Calculated properties

With r2SCAN+rVV10+SOC, we obtain for Ni4TeS3 (Pm, no. 6) (-0.75% uniaxial strain along [100]) a density of states within about 0.2 eV of the Fermi level of 0.693 states/eV per atom.

Calculations on Sr4N2HCl (R-3m, no. 166) with optPBE-vdW yield a mean electron effective mass of 0.84 electron masses.

Calculations on Zn2Si2P3Sb (C2, no. 5) (on the lattice of Cd2Si2P3Sb) with DFT-r2SCAN (remark: doubtful) yield a static dielectric constant of 14.

Calculations on Ga5AlP3As3 (P3m1, no. 156) with r2SCAN+D3(BJ) yield a volume of 21 Å³ per atom.

With DD-RSH-CAM, we obtain for GaAl2P3 (P3m1, no. 156) (-2.4% biaxial strain in the (0001) plane) a computed smallest direct gap of 3.406 eV.

Calculations on AgCu2Ga (P4/mmm, no. 123) (on the lattice of RhCu2Ga) with DFT (LDA) yield a computed band gap of 0.0 eV.

Calculations on Y2PdAg (P4/mmm, no. 123) (+1% biaxial strain in the (110) plane) with optPBE-vdW (remark: doubtful) yield a mean Fermi velocity of 4.555 10⁵ m/s.

Calculations on NbTa3CN3 (P3m1, no. 156) with PET-OMat-S (machine-learned potential) yield an elastic constant C44 of 171.7 GPa, a Poisson's ratio (Hill average) of 0.243, a longitudinal speed of sound in a polycrystal of 6.748 km/s, a transverse speed of sound in a polycrystal of 3.931 km/s and an elastic Debye temperature of 581.5 K.